Simulation summary

PBEsol predicts that Y2BiSbO7 [Imma] (remark: doubtful: it includes the strain energy of another functional's geometry) has a formation energy of -2.4 eV/atom.